DFT results

| Crystal | System | Theory | Remark | Result |
|---|---|---|---|---|
| the gas-phase ligand exchange SiBr4 + Al(C2H5)3 → SiBr3CH2CH3 + Al(C2H5)2Br | - | PBE0-D3(BJ)//ωB97X-D3(BJ) | not checked against measurements | reaction enthalpy at 298 K -124.9 kJ/mol |
| Mo substituted on the Co sublattice at the Si-terminated CoSi2(111) ‖ N-terminated WC-type TaN(0001) coincidence interface | one solute atom per 0.86 nm², matched at 7:12 surface cells, rotated by 10.9°, TaN strained by -2.2% and -2.2% | DFT (PBEsol) | not checked against measurements; an idealized interface, with no sites tried inside the TaN; a lower structure may exist; the clean interface may be only metastable | segregation energy from its most stable form, off the lattice sites beside an empty Co site, in bulk CoSi2 (negative if bound) (most stable site) -2.07 eV |